Simulation summary

HfSi (hafnium monosilicide) [#62], interstitial hafnium (Hf(i)), Hf-Hf dumbbell interstitial at an Hf site, most stable configuration found / r2SCAN + dilute-defect thermodynamics with r2SCAN vibrations (remark: not checked against measurements) / log10 ceq (per lattice site) at 400 °C, stoichiometric composition -66.3 / log10 of the equilibrium defect concentration per lattice site at 400 °C with 0.2 at.% excess Hf -52.3 / log10 of the equilibrium defect concentration per lattice site at 400 °C with 0.2 at.% excess Si -76.8
Al6Re intermetallic [#63], interstitial rhenium (Re(i)), Re-Al dumbbell on Al site, lowest-energy form found / RPBE + dilute-defect thermodynamics with r2SCAN vibrations (remark: not checked against measurements) / log10 ceq (per lattice site) at 400 °C, stoichiometric composition -18.3 / log10 of the equilibrium defect concentration per lattice site at 400 °C with 0.2 at.% excess Al -24.3 / log10 of the equilibrium defect concentration per lattice site at 400 °C with 0.2 at.% excess Re -10.2
ruthenium silicide (Ru2Si) [#62], silicon vacancy defect (v(Si)) / RPBE + dilute-defect thermodynamics with r2SCAN vibrations (remark: the same calculation in r2SCAN missed its lab check on diffusion in compounds) / log10 ceq (per lattice site) at 400 °C, stoichiometric composition -17.8 / log10 of the equilibrium defect concentration per lattice site at 400 °C with 0.2 at.% excess Ru -14.9 / log10 of the equilibrium defect concentration per lattice site at 400 °C with 0.2 at.% excess Si -20.8
Re2Al [I4/mmm], interstitial Re, in an open site, not as a dumbbell, lowest such form found / PBEsol + dilute-defect thermodynamics with r2SCAN vibrations (remark: not checked against measurements) / log10 ceq (per lattice site) at 400 °C, stoichiometric composition -58.7 / log10 of the equilibrium defect concentration per lattice site at 400 °C with 0.2 at.% excess Al -61.2 / log10 of the equilibrium defect concentration per lattice site at 400 °C with 0.2 at.% excess Re -56.2
Cu2Al3 intermetallic [#164], interstitial aluminum (Al(i)), interstitial void site, not a split interstitial, lowest-energy configuration found / r2SCAN + dilute-defect thermodynamics with r2SCAN vibrations (remark: not checked against measurements) / log10 ceq (per lattice site) at 400 °C, stoichiometric composition -8.9 / log10 of the equilibrium defect concentration per lattice site at 400 °C with 0.2 at.% excess Al -8.8 / log10 of the equilibrium defect concentration per lattice site at 400 °C with 0.2 at.% excess Cu -8.9
CuAl intermetallic [#12], copper-on-aluminum antisite (Cu(Al)), monoclinic cell with β = 125°, site of point symmetry m and multiplicity 4, lowest such form identified / r2SCAN + dilute-defect thermodynamics with r2SCAN vibrations (remark: not checked against measurements) / log10 ceq (per lattice site) at 400 °C, stoichiometric composition -6.2 / log10 of the equilibrium defect concentration per lattice site at 400 °C with 0.2 at.% excess Al -7.3 / log10 of the equilibrium defect concentration per lattice site at 400 °C with 0.2 at.% excess Cu -5.1
PdSi (palladium monosilicide) [#62], silicon vacancy defect (v(Si)) / r2SCAN + dilute-defect thermodynamics with r2SCAN vibrations (remark: this method missed its lab check on diffusion in compounds) / log10 ceq (per lattice site) at 400 °C, stoichiometric composition -6.5 / log10 of the equilibrium defect concentration per lattice site at 400 °C with 0.2 at.% excess Pd -2.4 / log10 of the equilibrium defect concentration per lattice site at 400 °C with 0.2 at.% excess Si -9.8
Ru2Al3 [I4/mmm], Al on Ru's site / RPBE + dilute-defect thermodynamics with r2SCAN vibrations (remark: not checked against measurements; uses lower magnetic states in which it wasn't relaxed) / log10 ceq (per lattice site) at 400 °C, stoichiometric composition -13.7 / log10 of the equilibrium defect concentration per lattice site at 400 °C with 0.2 at.% excess Al -2.7 / log10 of the equilibrium defect concentration per lattice site at 400 °C with 0.2 at.% excess Ru -24.5
NiSi (nickel monosilicide) [#62], interstitial silicon (Si(i)), interstitial void site, not a split interstitial, lowest-energy configuration found / r2SCAN + dilute-defect thermodynamics with r2SCAN vibrations (remark: not checked against measurements) / log10 ceq (per lattice site) at 400 °C, stoichiometric composition -23.8 / log10 of the equilibrium defect concentration per lattice site at 400 °C with 0.2 at.% excess Ni -29.2 / log10 of the equilibrium defect concentration per lattice site at 400 °C with 0.2 at.% excess Si -17.6
Al2Y [Fd-3m], Al on Y's site / RPBE + dilute-defect thermodynamics with r2SCAN vibrations (remark: not checked against measurements) / log10 ceq (per lattice site) at 400 °C, stoichiometric composition -10.7 / log10 of the equilibrium defect concentration per lattice site at 400 °C with 0.2 at.% excess Al -2.7 / log10 of the equilibrium defect concentration per lattice site at 400 °C with 0.2 at.% excess Y -19.1
Al2Ca intermetallic [#227], interstitial aluminum (Al(i)), interstitial void site, not a split interstitial, lowest-energy configuration found / RPBE + dilute-defect thermodynamics with r2SCAN vibrations (remark: not checked against measurements) / log10 ceq (per lattice site) at 400 °C, stoichiometric composition -18.3 / log10 of the equilibrium defect concentration per lattice site at 400 °C with 0.2 at.% excess Al -16.4 / log10 of the equilibrium defect concentration per lattice site at 400 °C with 0.2 at.% excess Ca -20.7
Pd2Si (palladium silicide) [#189], palladium vacancy defect (v(Pd)), mult. 3, site sym. m2m, lowest such form obtained / PBEsol + dilute-defect thermodynamics with r2SCAN vibrations (remark: the same calculation in r2SCAN missed its lab check on diffusion in compounds; the vibrations may not be converged with the k-points; the crystal distorts easily, so it may depend on the cell; may be far off, as the crystal is nearly unstable) / log10 ceq (per lattice site) at 400 °C, stoichiometric composition -10.0 / log10 of the equilibrium defect concentration per lattice site at 400 °C with 0.2 at.% excess Pd -13.6 / log10 of the equilibrium defect concentration per lattice site at 400 °C with 0.2 at.% excess Si -6.2
HfAl intermetallic [#63], aluminum vacancy defect (v(Al)) / PBEsol + dilute-defect thermodynamics with r2SCAN vibrations (remark: the same calculation in r2SCAN missed its lab check on diffusion in compounds) / log10 ceq (per lattice site) at 400 °C, stoichiometric composition -15.8 / log10 of the equilibrium defect concentration per lattice site at 400 °C with 0.2 at.% excess Al -18.6 / log10 of the equilibrium defect concentration per lattice site at 400 °C with 0.2 at.% excess Hf -13.0
PdAl intermetallic [#198], interstitial palladium (Pd(i)), interstitial void site, not a split interstitial, lowest-energy configuration found / RPBE + dilute-defect thermodynamics with r2SCAN vibrations (remark: not checked against measurements) / log10 ceq (per lattice site) at 400 °C, stoichiometric composition -20.2 / log10 of the equilibrium defect concentration per lattice site at 400 °C with 0.2 at.% excess Al -23.8 / log10 of the equilibrium defect concentration per lattice site at 400 °C with 0.2 at.% excess Pd -16.6
CuAl2 (copper dialuminide) [#140], interstitial copper (Cu(i)), interstitial void site, not a split interstitial, lowest-energy configuration found / PBEsol + dilute-defect thermodynamics with r2SCAN vibrations (remark: not checked against measurements) / log10 ceq (per lattice site) at 400 °C, stoichiometric composition -7.9 / log10 of the equilibrium defect concentration per lattice site at 400 °C with 0.2 at.% excess Al -9.3 / log10 of the equilibrium defect concentration per lattice site at 400 °C with 0.2 at.% excess Cu -6.5
CoSi2 [Fm-3m], interstitial Si, in an open site, not as a dumbbell, lowest such form found / r2SCAN + dilute-defect thermodynamics with r2SCAN vibrations (remark: not checked against measurements; the vibrations may not be converged with the k-points) / log10 ceq (per lattice site) at 400 °C, stoichiometric composition -20.1 / log10 of the equilibrium defect concentration per lattice site at 400 °C with 0.2 at.% excess Co -22.1 / log10 of the equilibrium defect concentration per lattice site at 400 °C with 0.2 at.% excess Si -18.8
Ni2Si (dinickel silicide) [#62], Si_Ni antisite paired with an Ni interstitial, energetically most favorable configuration among those sampled / RPBE + dilute-defect thermodynamics with r2SCAN vibrations (remark: not checked against measurements) / log10 ceq (per lattice site) at 400 °C, stoichiometric composition -25.5 / log10 of the equilibrium defect concentration per lattice site at 400 °C with 0.2 at.% excess Ni -28.2 / log10 of the equilibrium defect concentration per lattice site at 400 °C with 0.2 at.% excess Si -17.8
Pd2Al3 intermetallic [#164], aluminum-on-palladium antisite (Al(Pd)) / RPBE + dilute-defect thermodynamics with r2SCAN vibrations (remark: not checked against measurements) / log10 ceq (per lattice site) at 400 °C, stoichiometric composition -3.7 / log10 of the equilibrium defect concentration per lattice site at 400 °C with 0.2 at.% excess Al -2.8 / log10 of the equilibrium defect concentration per lattice site at 400 °C with 0.2 at.% excess Pd -4.9
Al3Ta [I4/mmm], interstitial Ta, Ta-Al dumbbell on Al's site, oriented about ⟨001⟩, D022 structure / r2SCAN + dilute-defect thermodynamics with r2SCAN vibrations (remark: not checked against measurements) / log10 ceq (per lattice site) at 400 °C, stoichiometric composition -50.4 / log10 of the equilibrium defect concentration per lattice site at 400 °C with 0.2 at.% excess Al -57.8 / log10 of the equilibrium defect concentration per lattice site at 400 °C with 0.2 at.% excess Ta -44.8
ScSi [Cmcm], Si on Sc's site / PBEsol + dilute-defect thermodynamics with r2SCAN vibrations (remark: not checked against measurements) / log10 ceq (per lattice site) at 400 °C, stoichiometric composition -17.8 / log10 of the equilibrium defect concentration per lattice site at 400 °C with 0.2 at.% excess Sc -44.6 / log10 of the equilibrium defect concentration per lattice site at 400 °C with 0.2 at.% excess Si -2.7
LuSi (lutetium monosilicide) [#63], interstitial silicon (Si(i)), interstitial void site, not a split interstitial, lowest-energy configuration found / RPBE + dilute-defect thermodynamics with r2SCAN vibrations (remark: not checked against measurements) / log10 ceq (per lattice site) at 400 °C, stoichiometric composition -22.1 / log10 of the equilibrium defect concentration per lattice site at 400 °C with 0.2 at.% excess Lu -32.9 / log10 of the equilibrium defect concentration per lattice site at 400 °C with 0.2 at.% excess Si -15.2
Ti5Si3 (pentatitanium trisilicide) [#193], titanium vacancy defect (v(Ti)), 4-fold site with point symmetry 3.2 / r2SCAN + dilute-defect thermodynamics with r2SCAN vibrations (remark: this method missed its lab check on diffusion in compounds; uses lower magnetic states in which it wasn't relaxed) / log10 ceq (per lattice site) at 400 °C, stoichiometric composition -19.0 / log10 of the equilibrium defect concentration per lattice site at 400 °C with 0.2 at.% excess Si -13.5 / log10 of the equilibrium defect concentration per lattice site at 400 °C with 0.2 at.% excess Ti -22.5
Al3Lu intermetallic [#221], Lu_Al antisite paired with an Al interstitial, energetically most favorable configuration among those sampled / RPBE + dilute-defect thermodynamics with r2SCAN vibrations (remark: not checked against measurements) / log10 ceq (per lattice site) at 400 °C, stoichiometric composition -18.5 / log10 of the equilibrium defect concentration per lattice site at 400 °C with 0.2 at.% excess Al -23.7 / log10 of the equilibrium defect concentration per lattice site at 400 °C with 0.2 at.% excess Lu -11.4
Al2La intermetallic [#227], aluminum-on-lanthanum antisite (Al(La)) / RPBE + dilute-defect thermodynamics with r2SCAN vibrations (remark: not checked against measurements) / log10 ceq (per lattice site) at 400 °C, stoichiometric composition -10.8 / log10 of the equilibrium defect concentration per lattice site at 400 °C with 0.2 at.% excess Al -2.7 / log10 of the equilibrium defect concentration per lattice site at 400 °C with 0.2 at.% excess La -20.5